DFT results

YSc2N3 (P-3m1), +0.8% uniaxial strain along [1-100] | GGA-PBE | lowest optical-branch frequency at the BZ center (negative for an imaginary mode) 141.1 cm-1
CaClF (No. 129), (001)-plane biaxial strain: +1.5%, cell clamped out of plane | DFT-LDA | lowest optical-branch frequency at the BZ center (negative for an imaginary mode) 140.8 cm-1 | average high-frequency dielectric constant 3.214 | mean long-wavelength refractive index 1.793 | double refraction (n$_{e}$ − n$_{o}$) -0.033; vs observed: unstrained CaClF (rorisite, P4/nmm): refractive index = 1.635 (at 589 nm, along c)
O$_{4}$TiZr (No. 12) | r²SCAN | lowest optical-branch frequency at the BZ center (negative for an imaginary mode) 110.3 cm-1
As$_{3}$RbZn$_{4}$ (No. 123), under biaxial strain of -1.5% in the (001) plane | PET-OMat-S (machine-learned potential) | lowest optical-branch frequency at the BZ center (negative for an imaginary mode) 41.45 cm-1
K2PbSnI6 (P4/mmm) | GGA-PBE | lowest optical-branch frequency at the BZ center (negative for an imaginary mode) -48.11 cm-1
wurtzite MgTe (No. 186), under biaxial strain of -0.75% in the (0001) plane | optB88-vdW | lowest optical-branch frequency at the BZ center (negative for an imaginary mode) 47.61 cm-1
LaNaO$_{6}$Zr$_{2}$ (No. 123) | MACE-MPA-0 (machine-learned potential) | lowest optical-branch frequency at the BZ center (negative for an imaginary mode) -97.20 cm-1
Fe$_{2}$MnNi$_{2}$ (No. 107) | PET-OMat-S (machine-learned potential) | lowest optical-branch frequency at the BZ center (negative for an imaginary mode) 111.1 cm-1
BaCaZr2O6 (Amm2) | rigid-ion Morse (force field) | lowest optical-branch frequency at the BZ center (negative for an imaginary mode) -68.04 cm-1
Ag$_{3}$In$_{2}$Zr$_{3}$ (No. 25) | PET-OMat-S (machine-learned potential) (remark: doubtful: it relaxed to a cell whose proportions differ from the given one's by over 8%) | lowest optical-branch frequency at the BZ center (negative for an imaginary mode) 43.63 cm-1
GeHfSi$_{3}$Ti$_{3}$ (No. 6) | PET-OMAD-S (machine-learned potential) | lowest optical-branch frequency at the BZ center (negative for an imaginary mode) 122.6 cm-1
CuAu-I ordered As$_{2}$GaIn (No. 115), under biaxial strain of -1% in the (001) plane | DFT-LDA | lowest optical-branch frequency at the BZ center (negative for an imaginary mode) 54.89 cm-1
OZn | GGA-PBE | lowest optical-branch frequency at the BZ center (negative for an imaginary mode) 92.39 cm-1
Pb$_{2}$SSe (No. 166), under biaxial strain of +3% in the (11-20) plane | GGA-PBE | lowest optical-branch frequency at the BZ center (negative for an imaginary mode) -56.45 cm-1
B2 NiMn (Pm-3m), +1% biaxial strain in the (001) plane | GGA-PBE | lowest optical-branch frequency at the BZ center (negative for an imaginary mode) 234.5 cm-1
PtRu (No. 123), under biaxial strain of -1.6% in the (001) plane | PET-OMAD-S (machine-learned potential) | lowest optical-branch frequency at the BZ center (negative for an imaginary mode) 164.7 cm-1